HSE06 run on an O vacancy with added S near the interface of HfO2/SiO2 on Si(001), 0.1 Å into the amorphous SiO2 from interface 1, the upper (001) face of Si against SiO2 (remark: one site in one model; the defect moves or rebonds away from this site) finished: net spin magnetic moment in charge state +2 = 0.00 μ_B, minimum bond length at the S atom (S–Si bond), charge state +2 = 2.041 Å, IAO charge of the S atom, charge state +2 = -0.35 e
HSE06 run on Si on C's site near the interface of nitrided SiO2 on the polar faces of 4H-SiC, 3.8 Å into the 4H-SiC from interface 1, the Si face, (0001), of 4H-SiC against nitrided SiO2, at a site bonded to 4 Si (remark: one site in one model) finished: net spin magnetic moment in charge state 0 = 0.00 μ_B, shortest bond length of the Si atom, to Si, charge state 0 = 2.152 Å, IAO charge of the Si atom, charge state 0 = -0.24 e
HSE06 run on V_N–2H complex near the Si₃N₄/Si(001) interface, a-Si₃N₄ side of interface 1, d = 2.1 Å (remark: one site in one model; the defect moves or rebonds away from this site) finished: net spin magnetic moment in charge state -1 = 0.00 μ_B
HSE06+D3(BJ) run on O dangling bond (backed by one Hf) with added H near the interface of amorphous HfO2 on monolayer WS2, a-HfO₂ side of interface 1, d = 2.0 Å (remark: one site in one model) finished: net spin magnetic moment in charge state 0 = 0.00 μ_B
HSE06 run on an O vacancy near the interface of orthorhombic HfO2(100) on amorphous SiO2, 3.3 Å into the amorphous SiO2 from interface 2, at a site bonded to 2 Si (remark: one site in one model) finished: net spin magnetic moment in charge state 0 = 0.00 μ_B, closest Si–Si distance across the vacancy at charge 0 = 2.41 Å
HSE06 run on an As vacancy near the interface of Al2O3 on In0.5Ga0.5As(110), 9.1 Å into the In0.5Ga0.5As from interface 2, the lower (110) face of In0.5Ga0.5As against Al2O3, at a site bonded to 2 Ga + 2 In (remark: one site in one model) finished: net spin magnetic moment in charge state +2 = 1 μ_B, closest In–In distance across the vacancy at charge +2 = 4.04 Å, max. Hirshfeld spin per atom (In, q = +2) = 0.25 μ_B
HSE06 run on N_O near the Al₂O₃/Al₀.₂₅Ga₀.₇₅N(0001) interface, a-Al₂O₃ on Ga-face Al₀.₂₅Ga₀.₇₅N(0001), interface 1, 1.0 Å into the a-Al₂O₃, 2 Al + 1 Ga neighbours (remark: one site in one model) finished: net spin magnetic moment in charge state +2 = 1 μ_B, minimum bond length at the N atom (N–O bond), charge state +2 = 1.334 Å, IAO charge of the N atom, charge state +2 = -0.30 e, max. Hirshfeld spin per atom (N, q = +2) = 0.60 μ_B
HSE06 run on S-decorated O vacancy near the interface of amorphous HfO₂ on amorphous InGaZnO₄, a-HfO₂ side of interface 1, d = 5.7 Å (remark: one site in one model; the passivant doesn't stay bonded at the defect) finished: net spin magnetic moment in charge state +6 = 0.00 μ_B, minimum bond length at the S atom (S–O bond), charge state +6 = 1.493 Å, IAO charge of the S atom, charge state +6 = 1.67 e
HSE06 run on an In dangling bond (backed by two P and one O) with Si in place of the In near the interface of Al2O3 on In-terminated InP(001), 0.3 Å into the InP from interface 2, the lower cation-terminated (001) face of InP against Al2O3 (remark: one site in one model) finished: net spin magnetic moment in charge state 0 = 0.00 μ_B, minimum bond length at the Si atom (Si–P bond), charge state 0 = 2.264 Å, IAO charge of the Si atom, charge state 0 = 0.33 e
HSE06 run on CH_Se in free-standing monolayer 1T-HfSe₂ (remark: a carrier spreads over the cell; such sites, shapes and spins missed their lab check) finished: M_tot (spin only, q = 0) = 1 μ_B
r2SCAN+rVV10 run on one S atom on free-standing monolayer h-BN with a four-atom hole (one B and its three neighbours), transition-state structure for through-plane transport (remark: bonds of the sheet break open) finished: net magnetic moment = 0.00 μ_B
HSE06 run on O interstitial near the amorphous Al₂O₃/amorphous InGaZnO₄ interface, 0.5 Å inward from interface 2 in amorphous InGaZnO₄, bonded to 1 O + 1 Zn at q = +2 and to 1 Al + 2 In + 1 Zn at q = -2 (remark: one site in one model; its depth differs with its charge) finished: net spin magnetic moment in charge state -1 = 1 μ_B, minimum bond length at the O atom (O–Al bond), charge state -1 = 1.861 Å, IAO charge of the O atom, charge state -1 = -0.59 e, max. Hirshfeld spin per atom (O, q = -1) = 0.66 μ_B
HSE06 run on V_O + 2F defect close to the β-Ga₂O₃(2̄01)/amorphous Al₂O₃ interface, a-Al₂O₃ side of interface 2, d = 0.7 Å (remark: one site in one model) finished: net spin magnetic moment in charge state +1 = 1 μ_B, max. Hirshfeld spin per atom (O, q = +1) = 0.56 μ_B
HSE06+D3(BJ) run on near-interfacial O_i defect in the a-Al₂O₃/single-layer MoS₂ heterostructure, 0.2 Å into the monolayer MoS2 from interface 1, bonded to 1 S at charge 0, bonded to 1 Al + 1 S at charge -2 (remark: one site in one model; the defect moves or rebonds away from this site) finished: net spin magnetic moment in charge state 0 = 0.00 μ_B, minimum bond length at the O atom (O–S bond), charge state 0 = 1.476 Å, IAO charge of the O atom, charge state 0 = -0.84 e
HSE06 run on interstitial H near the Ge(110)/GeO₂ interface, 1.3 Å deep in the amorphous GeO₂ measured from interface #2, number of O bonds 1 for charge +1 e and 1 for charge -1 e (remark: one site in one model; its rebonding leaves an atom further out short of a bond; the H stays a proton, with its electrons on the stack's own atoms) finished: net spin magnetic moment in charge state 0 = 1 μ_B, minimum bond length at the H atom (H–O bond), charge state 0 = 0.965 Å, IAO charge of the H atom, charge state 0 = 0.40 e, max. Hirshfeld spin per atom (Ge, q = 0) = 0.47 μ_B
HSE06 run on Si dangling bond (backed by three Si) with added S near the interface of SiO2 on Si0.75Ge0.25(001) strained to Si, within Si₀.₇₅Ge₀.₂₅, 0.8 Å from interface no. 2 (remark: one site in one model; the passivant also bonds to other atoms; the defect moves or rebonds away from this site) finished: net spin magnetic moment in charge state 0 = 1 μ_B, minimum bond length at the S atom (S–Si bond), charge state 0 = 2.125 Å, IAO charge of the S atom, charge state 0 = -0.35 e, max. Hirshfeld spin per atom (Si, q = 0) = 0.51 μ_B
HSE06 run on N-decorated O vacancy near the interface of amorphous Al₂O₃ on amorphous InGa₃Zn₂O₈, a-InGa₃Zn₂O₈ side of interface 1, d = 4.9 Å (remark: one site in one model; the defect moves or rebonds away from this site; its depth differs with its charge) finished: net spin magnetic moment in charge state +5 = 0.00 μ_B, minimum bond length at the N atom (N–O bond), charge state +5 = 1.188 Å, IAO charge of the N atom, charge state +5 = 0.36 e
HSE06 run on V_SiH_4 near the interface of amorphous SiO₂ on amorphous InGaZnO₄, a-SiO₂ side of interface 1, d = 1.8 Å (remark: one site in one model) finished: net spin magnetic moment in charge state +1 = 1 μ_B, max. Hirshfeld spin per atom (O, q = +1) = 0.59 μ_B
HSE06 run on interstitial Na near the interface of Si4O5N2 on Si(001), 1.4 Å into the amorphous Si4O5N2 from interface 2, bonded to 6 O at charge +1 (remark: one site in one model) finished: net spin magnetic moment in charge state +1 = 0.00 μ_B, minimum bond length at the Na atom (Na–O bond), charge state +1 = 2.259 Å, IAO charge of the Na atom, charge state +1 = 0.82 e
HSE06 run on complex of a regular Si–Si bond and added N close to the Si(001)–SiO₂ interface (structural model 2), 1.9 Å on the silicon side of interface no. 1 (remark: one site in one model) finished: net spin magnetic moment in charge state 0 = 1 μ_B, minimum bond length at the N atom (N–Si bond), charge state 0 = 1.711 Å, IAO charge of the N atom, charge state 0 = -1.09 e, max. Hirshfeld spin per atom (Si, q = 0) = 0.33 μ_B
HSE06 run on interstitial H near the interface of SiO₂ on the polar faces of GaN, depth 1.2 Å in GaN from interface 1 between Ga-face (0001) GaN and SiO₂, coordinated by 1 N at q = +1, by 1 Ga at q = -1 (remark: one site in one model) finished: net spin magnetic moment in charge state +1 = 0.00 μ_B, minimum bond length at the H atom (H–N bond), charge state +1 = 1.007 Å, IAO charge of the H atom, charge state +1 = 0.26 e
HSE06 run on F-decorated O vacancy near the interface of amorphous Al₂O₃ on amorphous SiO₂, a-Al₂O₃ side of interface 2, d = 0.5 Å (remark: one site in one model) finished: net spin magnetic moment in charge state +1 = 0.00 μ_B, minimum bond length at the F atom (F–Al bond), charge state +1 = 1.771 Å, IAO charge of the F atom, charge state +1 = -0.48 e
HSE06 run on Ti on S's site in free-standing monolayer 1T-HfS2 (remark: the same atoms are lower as another defect; may be a broken-symmetry spin state; such sites, shapes and spins missed their lab check) finished: M_tot (spin only, q = -1) = 1 μ_B, M_tot (spin only, q = -2) = 0.0 μ_B
HSE06 run on interstitial H near the Ge(001)/SiO₂ interface, 7.2 Å into the Ge from interface 2, bonded to 2 Ge at charge +1, bonded to 1 Ge at charge -1 (remark: one site in one model) finished: net spin magnetic moment in charge state +1 = 0.00 μ_B, minimum bond length at the H atom (H–Ge bond), charge state +1 = 1.667 Å, IAO charge of the H atom, charge state +1 = -0.10 e